Computed values

At the MACE-MPA-0 (machine-learned potential) level, LaZnSi [I-4m2] shows a V/N of 22.4 A^3/atom.
At the LDA level, a (100)-oriented BaRhGe3 surface [I4mm] (d_slab = 6.8 Å) shows a workfunction of 3.50 eV.
According to HSE06, the Al_In defect in In3Se4 [P-43m] (dopant: Al, 8.33%) (remark: doubtful) has an electronic DOS in a window of about ±0.4 eV centered on the Fermi energy of 0.283 states/eV per atom.
According to PET-OMat-S+D3(BJ) (machine-learned potential), a (100)-oriented KAuBr3 surface [C2/m] (d_slab = 16.2 Å) has a surface energy of 0.24 J/m2.